Computed values

Formula  System  Functional  Remark  Bader charge of Zr (ground state) [e]  Bader charge of Zr (with the core hole, counting its charge) [e]
hydroxylated monoclinic ZrO2(-111), with 4.5 bridging OH per nm²  surface Zr atom (bonded to 6 O, and to O of the adsorbate; 1.6 Å below the adsorbate-free surface's top heavy atom) beside the adsorbed product of the step OH* + MeSO3H → O3SMe* + H2O, coverage 0.75 per nm²  r2SCAN on r2SCAN+rVV10 geometries  the product may have lower forms  2.65  2.72